Simulation summary

At the ωB97X-D3(BJ) level, the gas-phase silylation reaction Ru(CH$_2$CHCH$_2$)$_2$(cod) + Si$_2$H$_6$ ⟶ Ru(CH$_2$CHCH$_2$)(SiH$_3$)(cod) + SiH$_3$CH$_2$CHCH$_2$ (cod: 1,5-cyclooctadiene) shows a Ru–Si internuclear separation for the new bond in the first-listed product of 2.30 angstrom, a Ru–Si Mayer bond order in the first product (new bond) of 1.05, a q$_{Hirshfeld}$(Ru) in product 1 of 0.31 e, a new Si–C bond length in the second product of 1.88 angstrom, a Mayer bond order (MBO) of the newly formed Si–C bond in the second product of 1.03 and a partial atomic charge of silicon in the second product (Hirshfeld method) of 0.31 e.
According to r2SCAN on HSE06 geometries, Ga on Al's site next to Zn on Al's site in wurtzite AlN (space group P63mc) (charge +1, spin 1, about Cs symmetry, nucleus: Al with 4 N at 1.87 to 1.90 Å, 3.75 Å from the atom with the most spin, mean of 2 alike) (remark: the isotropic part lacks core polarization) has an a$_{iso}$(²⁷Al) of -11.4 MHz and a ²⁷Al anisotropic hyperfine constant b (A∥ = a + 2b) of 0.47 MHz.
According to DD-r2SCAN, Ba on the Hf site next to interstitial H in monoclinic HfO$_2$ (space group P2$_1$/c) (overall spin moment 1 μB when the defect charge is 0, 0 μB when it is -1, metastable arrangement when it is -1) (remark: one charge is never the lowest (negative U); such values missed their lab check) has a vertical luminescence energy for conduction-band electron capture, initial defect charge 0 of 3.03 eV and a vertical absorption energy for exciting an electron from the defect at charge -1 to the conduction band of 6.05 eV.
At the r2SCAN+rVV10//rev-vdW-DF2 level, the elementary step Si$_3$H$_8$(ads) + F(ads) → SiH$_3$SiH$_2$SiH$_2$(ads) + HF(ads) on Si-terminated NbSi$_2$(10-12) at a precoverage of 16.3 F nm⁻² (supercell area of 1.53 nm²) (remark: the same calculation in rev-vdW-DF2 missed its lab check on clean surfaces' barriers; the layer has a lower arrangement that the search missed; the surface itself rearranges; the layer rearranges into a lower form than its reference; may include a further rebuilding of the surface; it binds differently on the clean surface; the clean surface's value is doubtful) shows a ΔE$_a$,app (covered − clean), with gas-phase reference states of 1.58 eV.
According to ωB97M-V/C-PCM//B3LYP-D4, Ga-O bond breaking by HF$_2$⁻(aq) in Ga$_2$O$_3$ modeled as a Ga(OH)$_2$(H$_2$O)-OGa(OH)$_2$(H$_2$O) cluster (with 3 extra explicit water molecules and 1 M etchant, route where the new group first attaches to the metal) (remark: this method missed its lab check; the change with temperature is unreliable; the metal has fewer neighbors than in many solids, so may react far more easily than its film; the metal may hold too few waters; ωB97M-V's barriers on metals are below measured ones; forms with a further bridge, which can be much lower, were left out) has a log10 of the Eyring rate constant per bond (s⁻¹) at 80 °C and 1 M etchant of 9.9.
At the binary-encounter-Bethe (BEB) theory on Hartree-Fock orbitals with an ωB97M-V threshold level, gaseous SiH(NHtBu)2 (name: bis(tert-butylamido)hydridosilicon) (remark: this method missed its lab check) shows a peak total electron-impact ionisation cross-section of 28.9 Å².
According to r2SCAN+rVV10, one triplet O2 molecule in non-crystalline Zr$_2$Al$_2$O$_7$ (static structure, most stable location in one simulation box, center-to-nearest-atom distance in undisturbed glass: 0.97 Å, shortest contact: O···Al 2.00 Å) (remark: a learned potential made the glass; bonds of the glass change; the search can miss sites where the gas takes an electron or reacts) has a net Bader charge on the molecule of -0.26 e, a spin moment on the molecule normalized to the free-molecule value of 0.88, an internuclear distance of the molecule's bond of 1.236 angstrom, a max. glass-atom displacement of 1.92 angstrom, a ΔE$_{strain}$ of the amorphous host of 0.64 eV and a residual deformation energy of the host after guest removal of 0.13 eV.
At the HSE06 level, oxygen vacancy near the interface of (0001)-oriented GaN with HfO$_2$ (GaN(000-1)/a-HfO$_2$, N face, interface 2, 1.5 Å into a-HfO$_2$, site coordinated by 3 Hf) (remark: one site in one model; one charge is only metastable; the glass itself may hold the carrier; this method missed its lab check) shows a vertical trap level above E$_V$ of GaN, charge state -2 → -1 of 3.39 eV, a relaxation energy after the vertical transition from charge -2 to -1 of 0.62 eV and a ΔQ (-1/-2) of 3.7 amu^½ Å.
According to r²SCAN, Mg at the Σ5 (310)[001] symmetric tilt grain boundary in fcc Ir (substituting on the most open Ir site, one solute atom per 0.94 nm²) (remark: this method missed its lab check) has a segregation energy ΔE$_{seg}$ from a bulk Ir substitutional site (negative if bound) of -0.62 eV.
At the r²SCAN level, one impact of a neutral 25 eV Kr atom on Si0.5Ge0.5(100)-(2×1), with one Cl on each dimer atom (incident along the normal, on a line that passes 0.53 Å from Cl 2.0 Å above the top and 1.22 Å from Ge at the top, slab at 0 K) (remark: not checked against measurements; one trajectory, not a mean) shows a residual energy change ΔE (relaxed slab and departed species at rest minus unperturbed slab and free projectile) of 5.53 eV.
At the HISS level, a Ge-site vacancy close to the SiO$_2$/Si$_{0.25}$Ge$_{0.75}$(001) interface with relaxed Si$_{0.25}$Ge$_{0.75}$ (z = 9.0 Å into Si$_{0.25}$Ge$_{0.75}$, with z = 0 at interface 2, site surrounded by 3 Ge and 1 Si nearest neighbours) (remark: one site in one model; not converged with the cell's size; the same calculation in HSE06 missed its lab check) shows a defect effective U parameter centered on charge state -3 of 0.48 eV.
At the harmonic transition-state theory on rev-vdW-DF2 level, the surface reaction CH$_3$OH_ads → CH$_3$O_ads + H_ads on Ru(0001) with 2.9 × 10¹⁴ cm⁻² of preadsorbed CH$_2$CHCH$_2$ (supercell area of 1.02 nm²) (remark: this method missed its lab check on clean surfaces' barriers) shows a log10 k$_{fwd}$ (s⁻¹) at 200 °C of 7.5, a log10 k$_{fwd}$ (s⁻¹) at 300 °C of 8.1, a log10 k$_{fwd}$ (s⁻¹) at 400 °C of 8.5 and a log₁₀(k_−1/s⁻¹), reverse step, per site with θ = 1 for each reacting adsorbate, T = 300 °C of 2.5.